Computed values

S at the coincidence interface of Cu(111) with two sheets of 2H-MoS2, one impurity atom per 1.04 nm², near-coincidence match of 19:12 surface cells, in-plane rotation 6.6°, misfit accommodated by straining MoS2 -0.2% and -0.2% / r2SCAN+rVV10 (remark: not checked against measurements; an idealized interface, with no sites tried inside the MoS2) / solute free-surface segregation energy, Cu fracture surface vs bulk Cu substitutional site (negative if favourable) -2.21 eV
Sc-W co-doped m-Hf0.5Zr0.5O2 (P21/c), 12.5 cat% Sc and 6.25 cat% W, σ = 0, single SQS configuration, Hf13Zr13Sc4W2O64 / r2SCAN+rVV10 (remark: not checked against measurements) / direction-averaged optical permittivity 4.87
amorphous In-Ga-Zn-O (In:Ga:Zn = 4:1:1), Ga atom (bonded to 4 O; 3.79 Å from the defect) at an O vacancy with one H 4.0 Å away (charge -1; as H on metal; the missing O was bonded to 4 In; the metals nearest to the vacant site are In at 1.7 Å, In at 1.9 Å, In at 2.0 Å, Zn at 3.7 Å and Ga at 3.8 Å) / HSE06 on r2SCAN geometries (remark: such values missed their lab check; a learned potential made the glass; metals trap two of the electrons, and in HSE06 such forms are almost never as stable as charge +1) / ⁷¹Ga NMR quadrupolar coupling parameter C_Q 11.7 MHz
amorphous SiO2 with 4.1 OH per nm², band of the antisymmetric Si-O stretch of O bonded to two Si (mixed with the O-C stretch of CH3 bonded to O; one mode per cell) at the reacting site after the step O-H* + SiPh(OMe)3 → O-SiPh(OMe)2* + MeOH, 1.5 nm² cell / PBEsol (remark: not checked against measurements; one small patch, and a learned potential made the glass; the product may have lower forms; rough, from few k-points) / IR band intensity per simulation cell (sum over both field directions parallel to the surface) 400 km/mol
InGaZnO4, recoil event initiated on the oxygen sublattice, layered, Ga/Zn-ordered structure, axes b < a < c, bonded to 2 Ga and 2 Zn, 182-atom cell at 0 K, kicked about 3° off [010], 33° from pointing at a bonded neighbour, on a line that passes 0.2 Å from the O atom 3.3 Å ahead, one trajectory after a recoil of 17.2 eV / PBEsol on r2SCAN geometries (remark: not checked against measurements; may be off, as a trajectory didn't conserve energy well; may depend on the k-points and the cell's size) / trajectory's peak potential energy above that of the defect-free crystal 11.62 eV
Al2O3 on In0.5Ga0.5As(110), As atom (bonded to 1 Si at 2.34 Å, 1 Ga at 2.54 Å and 1 In at 2.73 Å; bonded to the added Si; 0.6 Å into the In0.5Ga0.5As from the interface) at a Ga dangling bond (backed by three As) with Si in place of the Ga (charge +2; 1.4 Å into the In0.5Ga0.5As from the interface) in a stack / r2SCAN ΔSCF on HSE06 geometries (remark: atoms' shifts narrowly missed their lab check; one small model of the interface; the alloy is an ordered stand-in) / change in the same atom's As 3d binding energy on introducing the defect 1.01 eV
aqueous [Co(C2H8N2)3]²⁺, octahedral, quartet, ligand bound by 6 amine N; ligand, in any protonation state: ethylenediamine / ωB97M-V/SMD//B3LYP-D4 with no outer waters / partial charge on Co from IAO population analysis 1.32 e / mean intrinsic atomic orbital charge per ethylenediamine ligand 0.23 e / maximum hydrogen IAO charge 0.322 e / Co spin population 2.74
third intermediate, H3PO4-assisted aqueous hydrolysis of Si-N in SiF3-NHSiF3 (Si₃N₄ cluster), 3 further explicit waters, etchant at 1 mol/L, associative path; at this point: adduct / B3LYP-D4/C-PCM / length of the Si–N bond to the leaving group 1.983 Å